Calculated properties

formula	symmetry	system	theory	remark	E_f [eV atom⁻¹]
cubic CoMn2V	Fm-3m, cubic	-	MS-PBEl	doubtful: it includes the strain energy of another functional's geometry	-0.2
monoclinic Ga5InSe5S	Cm, monoclinic	-	r2SCAN+D3(BJ)	-	-0.7
monoclinic Sn2PdAg7Au2	Cm, monoclinic	-	HSE06 hybrid DFT	-	-0.1
monoclinic BiSb2GaSe6	Cm, monoclinic	-	BEEF-vdW	doubtful: it includes the strain energy of another functional's geometry	-0.3
hexagonal ZrSeTe	P63mc, hexagonal	-	mBEEF	doubtful: it includes the strain energy of another functional's geometry	-1.2
tetragonal IrRuCaSi2	I-4m2, tetragonal	-	HSE06 hybrid DFT	doubtful: it includes the strain energy of another functional's geometry	-1.0
Sc3SiTe2	C2/m	-	HSE06 hybrid DFT	doubtful: it includes the strain energy of another functional's geometry	-1.2
orthorhombic RuLiO3	Pnma, orthorhombic	-	HSE06 hybrid DFT	doubtful: it includes the strain energy of another functional's geometry	-1.1
orthorhombic PbSnRh6	Cmmm, orthorhombic	-	SOGGA	-	-0.1
tetragonal HfTe	P4/nmm, tetragonal	atomically thin sheet, 1-layer slab	MS0	doubtful: it includes the strain energy of another functional's geometry	-0.7
Au2InSn	R3m	-	HSE06 hybrid DFT	doubtful: it includes the strain energy of another functional's geometry	-0.1
hexagonal ordered Sr0.5Ca0.5Pt4B	P6/mmm, hexagonal	-	HSE06 hybrid DFT	-	-0.8
monoclinic Sn3ZnPd4La4	Pm, monoclinic	-	r2SCAN meta-GGA	-	-0.9
monoclinic ThNa2K2O4	C2/m, monoclinic	-	DFT (PBEsol)	-	-2.2
MnAu6Cd2	C2/m	-	DFT-LDA	not the ground state; doubtful: it includes the strain energy of another functional's geometry	-0.1
tetragonal Cu4Co3	I4mm, tetragonal	-	r2SCAN+rVV10	doubtful: it includes the strain energy of another functional's geometry	0.1
Ba3SrCu2O6	C2	-	DFT (PBEsol)	doubtful: it relaxed to a cell whose proportions differ from the given one's by over 8%	-2.1
tetragonal Zn2AuMg	I4/mmm, tetragonal	-	mBEEF	doubtful: it includes the strain energy of another functional's geometry	-0.3
cubic CoK2F6	Fm-3m, cubic	-	WC	doubtful: it includes the strain energy of another functional's geometry	-2.3
orthorhombic MoSSe	Pnnm, orthorhombic	atomically thin sheet, 1-layer slab	r2SCAN+rVV10	doubtful: it includes the strain energy of another functional's geometry	-0.8
hexagonal ZrMgSe2	P63/mmc, hexagonal	-	DFT (PBEsol)	-	-1.3
hexagonal CoKCl3	P63/mmc, hexagonal	-	SCAN+rVV10	doubtful: it includes the strain energy of another functional's geometry	-1.6
BaSrBi2O5	Pnma	-	DFT-LDA	doubtful: it includes the strain energy of another functional's geometry	-2.2
ScRhAu2	I-4m2	-	BLYP	doubtful: it includes the strain energy of another functional's geometry	-0.6